monoclinic HfO2 (space group P21/c), neutral O interstitial, 24-atom cell | AM05 | theoretical largest energy gap near the Fermi level: 3.465 eV | theoretical E_gap (HOMO-LUMO): 3.465 eV [lab value: undoped HfO2 (monoclinic, P21/c): band gap = 5.8 eV]
lanthanum gallium aluminum arsenide La2GaAl2As (space group Imm2, No. 44) | DFT (PBEsol) | density of states within about 0.4 eV of the Fermi energy: 0.342 states/eV per atom
Zr2Al intermetallic (space group I4/mcm, No. 140), (101) slab, 12.7 Å film | DFT (PBE) | E_surf: 1.64 J/m²
Pd3Ni3Ge2Si (space group Pm, No. 6) | DFT (PBEsol) | atomic volume: 13.1 Å3/atom